Calculated properties

third transition state for Hf–O bond cleavage in Hf(OH)2F-OHf(OH)3 (HfO2 cluster model) by H3PO4 in water, 3 further explicit waters, etchant at 1 mol/L, a path on which the metal first binds the new group; at this point: Hf-O breaks by B3LYP-D4/C-PCM → imag. freq. (abs. value) 46 1/cm
the aqueous cleavage of the Ge-Si bond of Ge(OH)-Si at a corner of a ten-atom cage cut from silicon and capped with H, as on a (111) face, with Si elsewhere (a cluster model of SiGe) by water, 3 further explicit waters, in pure water, direct path with no adduct by LC-ωPBE-D3(BJ)/SMD//B3LYP-D4 (remark: this method missed its lab check; ωB97M-V's barriers for Ge and SiGe are far above those from measured etch rates) → Gibbs free energy barrier at 25 °C (largest rise from the reactants or any preceding minimum) 165.3 kJ mol⁻¹, log10 k (Eyring, per bond, k in s⁻¹, 25 °C, pure water) -16.2
alpha-Al2O3, Mn substituting for Al (MnAl), charge -1, spin 5/2, about C3 symmetry, nucleus: Al with 6 O at 1.83 to 2.02 Å, 2.82 Å from the atom with the most spin, mean of 3 alike by HSE06 (remark: the isotropic part lacks core polarization) → isotropic component of the aluminum-27 hyperfine interaction 0.24 MHz, ²⁷Al anisotropic hyperfine constant b (A∥ = a + 2b) 0.83 MHz
O adsorbed at 0.8 per nm² on Ge(100)-(2×1) with one Cl terminating each dimer atom, removal of one surface atom as GeO(g), in-plane supercell area: 1.28 nm2 by HSE06//r²SCAN+rVV10 (remark: not checked against measurements; a rebuilt layer, which a real surface needn't reach; an upper bound) → E_rem, lowest value among the sites found, any ligands sourced from the surface 3.61 eV
Cl-adsorbed InP(110) (θ = 2.7 Cl/nm², initially adsorbate-free surface), in-plane supercell area: 1.47 nm2 by HSE06//r²SCAN+rVV10 (remark: a rebuilt layer, which a real surface needn't reach; r2SCAN+rVV10 missed its lab check on level shifts) → E_vac(modified) − E_vac(unmodified), each relative to the potential deep in the slab 1.06 eV
TS of water-induced Ga–N bond cleavage in GaCl2(H2O)–NHGa(OH)2(H2O), a GaN cluster model, in aqueous solution, 3 further explicit waters, in pure water, hydrolysis; at this point: Ga-N breaks by B3LYP-D4/C-PCM → Ga(central)–N(leaving) bond length 3.199 Å, imag. freq. (abs. value) 65 1/cm
amorphous In-Ga-Zn oxide (In:Ga:Zn = 2:1:2), O atom (bonded to 2 In and 2 Zn; 2.93 Å from the defect) at interstitial H (charge -1; as a hydroxyl; nearest metals In at 2.6 Å, Zn at 2.6 Å, Zn at 2.6 Å, In at 2.7 Å and In at 2.8 Å) by LAK on r²SCAN geometries (remark: such values missed their lab check; a learned potential made the glass; it may ionize in a larger cell; metals trap two of the electrons, and in HSE06 such forms are almost never as stable as charge +1) → ¹⁷O quadrupolar coupling constant C_Q 1.93 MHz
Si-I, Te-Au pair (TeSi–AuSi), M_tot = 1 μ_B at q = 0, M_tot = 0 μ_B at q = -1 by r2SCAN (remark: such barriers missed their lab check, and real ones can be far lower) → electron capture barrier E_b (classical, CCD, initial charge state q = 0) 0.01 eV
gas-phase protolysis Rh(EtCp)(CO)2 + CH3SH → Rh(CH3S)(CO)2 + EtCpH, EtCpH: 1-ethylcyclopentadiene by PW6B95-D3(BJ)//ωB97X-D3(BJ) (remark: the same calculation in ωB97M-V missed its lab check on transition metals' reaction enthalpies) → enthalpy of reaction at 298 K 103.2 kJ mol⁻¹
rutile GeO2 (P42/mnm, No. 136), Fe substituting for Ge (FeGe) by DD-RSH-CAM (remark: this method missed its lab check on levels) → zero-phonon line for electron capture in charge state 0 4.30 eV, relaxation energy for electron capture in charge state 0 0.91 eV, ⟨ħω⟩ (e⁻ capture, initial q = 0) 85 meV, HR factor S, lower limit (e⁻ capture, charge state 0) 10.6, classical barrier for electron capture by multiphonon emission at a center of charge 0 3.17 eV, photoluminescence peak energy for radiative recombination of a conduction-band electron with the defect in charge state 0 3.39 eV
bilayer of GaSe-type Ga2SSe (S-Ga-Ga-Se from the bottom) sliding from AbbA BaaB to AbbA CbbC stacking, anion positions in capital letters, lowest atomic plane first by LDA (remark: not checked against measurements) → unit-cell parameter frozen at the single-layer value 3.620 Å, change in the potential step ΔV = V(vacuum above) − V(vacuum below) -2.6 mV, switchable 2D polarisation (half the magnitude of the change in vertical dipole per unit area) 0.012 pC/m, E_barrier for interlayer sliding out of AbbA BaaB stacking 14.05 meV per unit cell, sliding barrier per area (out of AbbA BaaB stacking) 1.238 meV/Å², sliding barrier out of AbbA CbbC stacking 12.13 meV per unit cell
reaction [Au(C2H5NO2)(OH)(H2O)2]²⁺ + C2H4NO2⁻ ⇌ [Au(C2H4NO2)2]⁺ + 3 H2O in aqueous solution, ligand, in any protonation state: glycinate by ωB97M-V/C-PCM//B3LYP-D4 with no outer waters (remark: the same calculation in ωB97M-V/SMD missed its lab check) → log K for binding at 25 °C 44.6
gas-phase ion-pair formation e⁻ + SiF3(NEt2) → SiF3⁻ + NEt2⁺ (rearranged) + e⁻ by CCSD(T)//ωB97X-D3(BJ) (remark: not checked against measurements) → 0 K thermochemical limit for the reaction 7.32 eV
gas-phase dissociative ionization e⁻ + PdCp2 → PdCp + Cp⁺ + 2 e⁻ by ωB97M-V//ωB97X-D3(BJ) (remark: not checked against measurements; a ground state's spin is unsure; a structure keeps a stray imaginary mode) → 0 K thermochemical limit for the reaction 10.63 eV
S_Cu at the (112)[1-10] symmetric tilt grain boundary in θ-CuAl2, replacing the most tightly squeezed copper atom, one solute atom for every 0.83 nm² by r2SCAN (remark: not checked against measurements; the solute relaxes over 1 Å off that site) → segregation energy from its most stable form, off the lattice sites beside an empty Cu site, in bulk CuAl2 (negative if bound) 0.06 eV
amorphous multicomponent oxide with In, Ga and Zn cations in a mole ratio of 2:1:3, O atom (bonded to 2 In and 1 Zn; to 2 In and 2 Zn without the defect; 2.03 Å from the defect) at interstitial H (charge +1; as a hydroxyl; nearest metals Zn at 2.2 Å, Zn at 2.4 Å, Zn at 2.4 Å, Zn at 2.5 Å and Zn at 3.2 Å) by r2SCAN (remark: not checked against measurements; a learned potential made the glass; includes a lasting rearrangement of the glass; without the cell's charged background, about 0.2 eV higher per unit of positive charge; with the core hole its sign may differ) → ΔE_B(O 1s, initial state) with respect to the pristine-film O average -0.34 eV, initial-state O 1s core-level binding energy shift relative to the same atom in the defect-free structure -0.18 eV
surface reaction CH3C* → CH2C* + H* over η2-CuAl(001) (Al/Cu termination, b < c < a setting) by RPBE//rev-vdW-DF2 (remark: not checked against measurements) → energy change of the surface reaction, each species adsorbed on its own 0.44 eV
gallium zinc oxide (amorphous, 1 Ga per 1 Zn), O atom (of a hydroxyl; neighbours Zn at 1.89 Å (which has 2 O), Zn at 1.97 Å (4 O); H at 0.984 Å; 0.98 Å from the defect) at interstitial H (charge -1; as a hydroxyl; nearest metals Zn at 2.3 Å, Zn at 2.4 Å, Ga at 2.6 Å, Zn at 2.9 Å and Ga at 2.9 Å) by r2SCAN (remark: not checked against measurements; a learned potential made the glass; metals trap two of the electrons; includes a lasting rearrangement of the glass; without the cell's charged background, about 0.2 eV higher per unit of positive charge; with the core hole its sign may differ) → ΔE_B(O 1s, initial state) with respect to the pristine-film O average 0.41 eV, initial-state O 1s core-level binding energy shift relative to the same atom in the defect-free structure 0.42 eV
aqueous reaction of water with the SiO2 model cluster SiF3-OSiH3 that breaks the Si–O bond, 1 further explicit water, in pure water, associative path by ωB97M-V/C-PCM//B3LYP-D4 (remark: this method missed its lab check) → Gibbs energy change ΔG for forming the prereaction complex from the separated reactants at 25 °C 19.6 kJ mol⁻¹, G(first intermediate, adduct) − G(separated reactants) at 25 °C 18.2 kJ mol⁻¹, Gibbs free energy of TS2 (2 H transfers) relative to the separated reactants at 25 °C 62.1 kJ mol⁻¹, Gibbs free energy of the second intermediate (adduct) relative to the separated reactants at 25 °C 29.5 kJ mol⁻¹, Gibbs free energy of TS3 (Si-O bond cleavage) relative to the separated reactants at 25 °C 31.4 kJ mol⁻¹, Gibbs energy ΔG of the post-reactive complex relative to the reactants at infinite separation (25 °C) 25.9 kJ mol⁻¹
low quartz (SiO2), Ge-C pair (GeSi–CSi), M_tot = 1 μ_B at q = +1, M_tot = 0 μ_B at q = 0 by r2SCAN (remark: other motions may carry the capture; one vibration describes it poorly; from an extrapolated curve; such barriers missed their lab check, and real ones can be far lower) → Marcus electron-capture barrier, q = +1 2.27 eV
gaseous AlMe(acac), name: (acetylacetonato)(methyl)aluminium by binary-encounter-Bethe (BEB) theory on G0W0 levels//ωB97X-D3(BJ) (remark: this method missed its lab check) → total electron ionization (EI) cross-section maximum 22.0 Å²
amorphous multicomponent oxide with In, Ga and Zn cations in a mole ratio of 10:1:1, O atom (bonded to 3 In and 1 Zn; 2.99 Å from the defect) at an O vacancy with one H 2.7 Å away (charge -1; as H on metal; the missing O was bonded to 3 In; the metals nearest to the vacant site are Ga at 1.6 Å, In at 2.1 Å, In at 2.1 Å, In at 2.2 Å and In at 3.9 Å) by r2SCAN (remark: such values missed their lab check; a learned potential made the glass; it may ionize in a larger cell; metals trap two of the electrons, and in HSE06 such forms are almost never as stable as charge +1) → ¹⁷O quadrupolar coupling constant C_Q -1.92 MHz, electric field gradient asymmetry parameter 0.75
monoclinic ZrO2 (P21/c), C on O's site next to Ga on Zr's site, charge +2, spin 1/2, on the O site with 3 Zr at a mean 2.09 Å, about C1 symmetry, nucleus: Ga with 1 C at 1.90 Å and 4 O at 1.93 to 2.04 Å, part of the defect, 1.9 Å from the atom with the most spin by DD-PBE0 on HSE06 geometries → ⁶⁹Ga quadrupole coupling constant -28.7 MHz, site spin magnetisation (Voronoi-cell integration) 0.033 electrons
metathesis reaction BBr3 + SiH(CH3)3 → BHBr2 + SiBr(CH3)3 in the gas phase by transition-state theory with Eckart tunneling on ωB97M-V//ωB97X-D3(BJ) (remark: not checked against measurements) → log10 of the per-collision reaction probability at 100 °C in the high-pressure limit -11.1, log10 of the per-collision reaction probability at 200 °C in the high-pressure limit -9.9, log10 of the per-collision reaction probability at 300 °C in the high-pressure limit -9.1, log10 of the per-collision reaction probability at 400 °C in the high-pressure limit -8.5
AlEt3 adsorbed on bare monoclinic HfO2(001), intact molecule, surface coverage 0.95 nm^-2 by r²SCAN+rVV10 (remark: the surface is metastable, as it has a lower form; at best metastable, as a reacted form is lower in r2SCAN+rVV10) → deformation energy of the surface 0.64 eV, adsorbate distortion energy 1.08 eV, E_int between the deformed adsorbate and surface -4.43 eV, non-local dispersion part of the adsorption energy -0.68 eV
SiFI2* → SiI2* + F* on Si/Ti-terminated Ti5Si3(0001) by rev-vdW-DF2 (remark: the saddle has no imaginary mode on a rigid slab; the program warned about an electronic state; the barrier may be too low, as DFT didn't follow the whole path) → fluorine-silicon distance in the activated complex (bond being broken) 2.87 Å, net QTAIM charge on the adsorbate in the transition state -1.35 e, ZPE correction to the forward barrier -0.02 eV
fifth intermediate in the aqueous cleavage of the Si-N bond of Si(NHSiH3)2F-NHSiH3 (a cluster model of silicon nitride) by HF with H3PO4, 3 further explicit waters, etchant at 1 mol/L, its parts already together, associative path; at this point: adduct by ωB97M-V/SMD//B3LYP-D4 → Wiberg bond order between the central Si and the leaving N 0.49, intrinsic atomic orbital (IAO) charge on the Si center 1.83 e, partial charge on the leaving nitrogen from intrinsic atomic orbital analysis -0.93 e, Si-O WBO (newly formed bond) 0.60
initially bare rutile SnO2(110), after adsorbing 7.0 HBr per nm², 1.29 nm² cell by RPBE//r²SCAN+rVV10 (remark: a rebuilt layer, which a real surface needn't reach; sensitive to the slab's thickness) → E_vac(modified) − E_vac(unmodified), each relative to the potential deep in the slab 1.01 eV
bare Cu(100), C atom (bonded to 3 H and C) of intact adsorbed EtSH, coverage 0.99 per nm² by r²SCAN ΔSCF on r²SCAN+rVV10 geometries (remark: its lab check passed, but had no case like this; the hole is probably overscreened in this small cell) → binding energy of the C 1s photoemission line (zero at the Fermi level, calibrated using one measured line) 285.60 eV
V_N + 2H defect close to the Si2N2O/Si(001) interface, 0.2 Å from interface 1 on the Si side by HSE06 (remark: one site in one model; the passivant doesn't stay bonded at the defect; the defect moves or rebonds away from this site; this method missed its lab check) → Fermi contact coupling of 29Si at the atom carrying the most spin, charge state +2 -255.5 MHz
Mn substituting for Ni at the (111) twin boundary in MnP-type NiSi, substituting for Ni 1.6 Å from the boundary plane, one solute atom per 1.14 nm² by r2SCAN (remark: not checked against measurements) → segregation energy relative to a substitutional site in bulk NiSi (negative = favorable segregation) -0.03 eV
Al2SbAs (P-4m2, No. 115), C substituting for As (CAs), ordered alloy, chemical potentials referenced to the elemental phases by r²SCAN+rVV10 with HSE06 band edges (remark: not checked against measurements) → E_form (E_F at midgap) 2.28 eV, stable charge state q at midgap E_F -1 e